r²SCAN gives KSmF4 in Pnma (at 600 K) a κ<sub>L</sub> ∥ a (within one 100 nm grain) of 1.4 W/(m K), a lattice thermal conductivity along the b axis within a single 100 nm grain of 2.0 W/(m K) and a κ<sub>L</sub> ∥ c (within one 100 nm grain) of 0.94 W/(m K).
r²SCAN predicts that HfNiSi in Pnma, orthorhombic has a phonon band center of 226 cm-1, an equivalent Debye temperature for the first phonon frequency moment of 433 K, a largest phonon band gap of 104 cm-1, a zero-point energy correction of 42.0 meV/atom and a constant-volume specific heat capacity at 298 K of 0.252 kJ/(kg K).
r²SCAN predicts that Cu<sub>3</sub>PS<sub>2</sub>Se<sub>2</sub> in Pmn2<sub>1</sub>, orthorhombic has a lattice vibrational free energy at 50 K of 35 meV/atom, a lattice vibrational free energy at 100 K of 32 meV/atom, a lattice vibrational free energy at 200 K of 13 meV/atom, a lattice vibrational free energy at 298 K of -16 meV/atom, a lattice vibrational free energy at 600 K of -146 meV/atom and a lattice vibrational free energy at 1000 K of -377 meV/atom.
r²SCAN gives Mg6HfS8 in Fm-3m a lattice vibrational free energy at 50 K of 41 meV/atom, a lattice vibrational free energy at 100 K of 39 meV/atom, a lattice vibrational free energy at 200 K of 26 meV/atom, a lattice vibrational free energy at 298 K of 3 meV/atom, a lattice vibrational free energy at 600 K of -108 meV/atom and a lattice vibrational free energy at 1000 K of -315 meV/atom.